First-principles data

When the tetragonal PuPd<sub>2</sub>Si<sub>2</sub> (100) surface (space group I4/mmm, No. 139) (film thickness 4.0 Å) is calculated with GGA-PBEsol (remark: not the ground state), the surface energy is 1.68 J/m2.
We ran GGA-PBEsol on the monoclinic PtCuAl<sub>4</sub> (100) surface (space group C2/m, No. 12) (film thickness 20.2 Å) and found that its surface energy is 1.38 J/m2.
We ran PET-MAD-S 1.6 (machine-learned potential) on the (100) surface of Pt2GeSi2 (space group P21/m) (11.9 Å film) and found that its surface energy is 1.06 J/m2.
We ran AM05 on the tetragonal ordered Ta<sub>0.1</sub>Nb<sub>0.9</sub> (101) surface (space group P4/mmm, No. 123) (film thickness 6.4 Å) (remark: doubtful: it includes the strain energy of another functional's geometry) and found that its surface energy is 2.87 J/m2.
We ran GGA-PBEsol on the (001) surface of TiGe (space group Cmcm) (9.2 Å film) and found that its surface energy is 1.67 J/m2.
We ran r²SCAN on the tetragonal ordered Mg<sub>0.8</sub>Zn<sub>0.2</sub>Se (100) surface (space group I-4m2, No. 119) (film thickness 8.3 Å) and found that its surface energy is 0.51 J/m2.
When the monoclinic ordered In<sub>0.6</sub>Ga<sub>0.4</sub>As<sub>0.8</sub>Sb<sub>0.2</sub> (010) surface (space group Cm, No. 8) (film thickness 4.2 Å) is calculated with r2SCAN+SOC (remark: doubtful: it includes the strain energy of another functional's geometry), the surface energy is 0.46 J/m2.
We ran MACE-MPA-0 (machine-learned potential) on the (010) surface of FeTa2O6 (space group C2/m) (7.5 Å film) and found that its surface energy is 0.80 J/m2.
When the rhombohedral ordered In<sub>0.8</sub>Ga<sub>0.2</sub>As<sub>0.6</sub>Sb<sub>0.4</sub> (11-20) surface (space group R3m, No. 160) (film thickness 8.7 Å) is calculated with r²SCAN, the surface energy is 0.42 J/m2.
When the rhombohedral Pt<sub>7</sub>Ag<sub>6</sub> (10-11) surface (space group R-3m, No. 166) (film thickness 4.5 Å) is calculated with HISS (remark: doubtful: it includes the strain energy of another functional's geometry), the surface energy is 1.45 J/m2.
We ran GGA-PBEsol on the (001) surface of Hf2Sn (space group I4/mmm) (4.8 Å film) and found that its surface energy is 2.53 J/m2.
When the monoclinic SrLaO<sub>4</sub> (010) surface (space group Cm, No. 8) (film thickness 4.1 Å) is calculated with HISS (remark: doubtful: it includes the strain energy of another functional's geometry), the surface energy is 0.74 J/m2.
We ran BLYP on the (001) surface of Pd3AuCu (space group C2/c) (8.9 Å film) (remark: doubtful: it includes the strain energy of another functional's geometry) and found that its surface energy is 0.84 J/m2.
When the trigonal Co<sub>3</sub>AgCu<sub>2</sub> (11-20) surface (space group P3m1, No. 156) (film thickness 6.4 Å) is calculated with EAM (force field), the surface energy is 1.64 J/m2.
When the rhombohedral NaLuSe<sub>2</sub> (11-20) surface (space group R-3m, No. 166) (film thickness 4.0 Å) is calculated with GGA-PBEsol, the surface energy is 0.60 J/m2.
When the hexagonal Nb<sub>2</sub>BAs (11-20) surface (space group P6<sub>3</sub>/mmc, No. 194) (film thickness 5.0 Å) is calculated with SevenNet-0 (machine-learned potential), the surface energy is 2.23 J/m2.